Calculations on the (100) face of tetragonal AgAl3 (P4/nmm, No. 129) (8.6-Å-thick slab) with r2SCAN yield a density of states within about 0.2 eV of the Fermi level of 0.362 states/eV per atom. Calculations on the (10-11) face of trigonal Mg2ScPd2 (P-3m1, No. 164) (12.7-Å-thick slab) with BLYP yield a density of states within about 0.2 eV of the Fermi level of 0.584 states/eV per atom. Calculations on a sheet of NbMoSe3Te (Pmn21) (1 layer) with MS-PBEl yield a density of states within about 0.2 eV of the Fermi level of 0.809 states/eV per atom. With r2SCAN+SOC, we obtain for the (110) surface of ZrTa2Nb3 (P4/mmm) (4.7 Å film) (remark: doubtful) a density of states within about 0.2 eV of the Fermi level of 1.303 states/eV per atom.